{"formula": "KNaCdSn", "sg": "F-43m", "xc": "r2SCAN+D3(BJ)", "volume per atom [A^3/atom]": 26.1}